Computed values

At the DFT (LDA) level, perovskite-phase BaTiO₃ with Ca occupying 1 of the Ba sites and Hf occupying 1 of the Ti sites in 8 formula units (one quasi-random cell, stress-free, space group R3m, pseudocubic axes a ≤ b ≤ c, single domain at 0 K and fixed strain) (remark: the same calculation in r2SCAN+rVV10 missed its lab check; the cell is polar, so this may be a frozen ferroelectric's response) shows a Tr(ε_static)/3 of 76.2, a static relative permittivity along the a axis of 76.2, a static dielectric constant along b of 76.2 and a static relative permittivity along the c axis of 76.2.
According to r²SCAN+rVV10, monoclinic (P21/c) Hf₀.₅Zr₀.₅O₂ with Se on 1.56% of the anion sites (stress-free, one quasi-random Hf16Zr16O63Se cell) has a mean static k value at fixed strain of 19.4, a lowest principal clamped static permittivity ε^S of 15.9, an intermediate principal component of the static permittivity tensor (clamped) of 20.3 and a largest principal static relative permittivity ε^S of 22.1.
According to DFT (LDA), the anatase polymorph of TiO₂ with 4 Mg and 8 Sb incorporated substitutionally at Ti sites for every 12 formula units (lowest arrangement found, stress-free, space group Cm, the ideal anatase cell's axes a ≤ b, single domain at 0 K and fixed strain) (remark: the same calculation in r2SCAN+rVV10 missed its lab check) has a Tr(ε_static)/3 of 9.14, a static relative permittivity along the a axis of 9.45, a static dielectric constant along b of 9.73 and a static relative permittivity along the c axis of 8.24.
According to DFT (PBEsol), a coherent, periodic (110) multilayer of perovskite-phase SrTiO₃ and SrHfO₃ (3 and 1 cation planes in turn, stress-free, space group P21, pseudocubic axes a ≤ b, single domain at 0 K and fixed strain) (remark: the same calculation in r2SCAN+rVV10 missed its lab check; the cell is polar, so this may be a frozen ferroelectric's response; omits the quantum motion that keeps real SrTiO3 non-polar) has a Tr(ε_static)/3 of 89.7, a static k value (out of plane) of 87.4, a static relative permittivity along the a axis of 125, a static dielectric constant along b of 104 and a static relative permittivity along the c axis of 40.0.
At the DFT (PBEsol) level, tetragonal (P42/nmc) Hf0.5Zr0.5O2 with La on 3.12% of the cation sites and H on 1.56% of the anion sites (stress-free, one quasi-random Zr16Hf15LaO63H cell) (remark: the same calculation in r2SCAN+rVV10 missed its lab check) shows a mean static k value at fixed strain of 62.6, a lowest principal clamped static permittivity ε^S of 20.1, an intermediate principal component of the static permittivity tensor (clamped) of 74.1 and a largest principal static relative permittivity ε^S of 93.6.
According to DFT (LDA), Ruddlesden-Popper Sr₄Ti₃O₁₀ with 1 La_Sr + 1 Na_Sr in a supercell of 2 formula units (lowest arrangement found, stress-free, space group P1, the ideal Ruddlesden-Popper cell's axes a ≤ b, single domain at 0 K and fixed strain) (remark: the same calculation in r2SCAN+rVV10 missed its lab check; the Ruddlesden-Popper cell can't hold tilts that may lower it; the cell is polar, so this may be a frozen ferroelectric's response) has a Tr(ε_static)/3 of 88.1, a static relative permittivity along the a axis of 110, a static dielectric constant along b of 128 and a static relative permittivity along the c axis of 26.0.
According to DFT (LDA), polar orthorhombic (Pca21) Hf0.5Zr0.5O2 with Mg on 3.12% of the cation sites and Ta on 6.25% of the cation sites (stress-free, one quasi-random Zr15Hf14Ta2MgO64 cell) has a mean static k value at fixed strain of 23.1, a clamped static relative permittivity along a (long axis) of 20.5, an ε22(0), electronic plus ionic, at fixed strain of 25.5 and an εc at fixed strain (static, polar axis) of 23.5.
At the DFT (LDA) level, rutile TiO₂:Zn (1 Zn_Ti + 1 Zn_i per 8 f.u.) (lowest arrangement found, stress-free, space group Cm, the ideal rutile cell's axes a ≤ b, single domain at 0 K and fixed strain) (remark: the same calculation in r2SCAN+rVV10 missed its lab check; functionals give different forms of the rutile cell; functionals disagree over twofold along one direction; functionals disagree on whether it's polar; the relaxation didn't fully converge; undoped rutile TiO2 comes out much too soft) shows a Tr(ε_static)/3 of 105, a static relative permittivity along the a axis of 124, a static dielectric constant along b of 82.5 and a static relative permittivity along the c axis of 108.
According to DFT (LDA), TiO₂ in the rutile structure with Ti partially replaced by Sc and V (1 and 1, respectively, in 16 formula units) (lowest arrangement found, stress-free, space group Cm, the ideal rutile cell's axes a ≤ b, single domain at 0 K and fixed strain) (remark: the same calculation in r2SCAN+rVV10 missed its lab check; the cell is polar, so this may be a frozen ferroelectric's response; undoped rutile TiO2 comes out much too soft) has a Tr(ε_static)/3 of 179, a static relative permittivity along the a axis of 159, a static dielectric constant along b of 159 and a static relative permittivity along the c axis of 218.
According to r²SCAN+rVV10 with PBEsol's Born charges and ε∞, Bi/Na-substituted SrZrO₃ in the perovskite structure (1 Sr-site Bi and 1 Sr-site Na per 8 f.u.) (lowest arrangement found, stress-free, space group P1, pseudocubic axes a ≤ b ≤ c, single domain at 0 K and fixed strain) (remark: this method missed its lab check; functionals give different space groups; the cell is polar, so this may be a frozen ferroelectric's response; its force constants are noisier than usual) has a Tr(ε_static)/3 of 43.8, a static relative permittivity along the a axis of 39.1, a static dielectric constant along b of 50.6 and a static relative permittivity along the c axis of 41.5.
According to DFT (r2SCAN), polar orthorhombic (Pca21) Hf₀.₅Zr₀.₅O₂ with Y on 6.25% of the cation sites and W on 3.12% of the cation sites (stress-free, one quasi-random Zr15Hf14Y2WO64 cell) has a mean static k value at fixed strain of 24.7, a clamped static relative permittivity along a (long axis) of 21.2, an ε22(0), electronic plus ionic, at fixed strain of 27.2 and an εc at fixed strain (static, polar axis) of 25.7.
According to DFT (LDA), the tetragonal P42/nmc phase of Hf₀.₅Zr₀.₅O₂ with Gd (6.25% of cation sites) and Ti (3.12% of cation sites), charge-balanced by vacancies on 1.56% of the O sublattice (stress-free, one quasi-random Zr15Hf14Gd2TiO63 cell) (remark: the same calculation in r2SCAN+rVV10 missed its lab check) has a mean static k value at fixed strain of 35.8, a lowest principal clamped static permittivity ε^S of 23.3, an intermediate principal component of the static permittivity tensor (clamped) of 41.4 and a largest principal static relative permittivity ε^S of 42.9.
At the DFT (LDA) level, a coherent, periodic (111) multilayer of perovskite-phase BaTiO₃ and BaZrO₃ (1 and 1 cation planes in turn, stress-free, space group Fm-3m, pseudocubic axes a ≤ b ≤ c, single domain at 0 K and fixed strain) (remark: the same calculation in r2SCAN+rVV10 missed its lab check) shows a Tr(ε_static)/3 of 88.2, a static k value (out of plane) of 88.2, a static relative permittivity along the a axis of 88.2, a static dielectric constant along b of 88.2 and a static relative permittivity along the c axis of 88.2.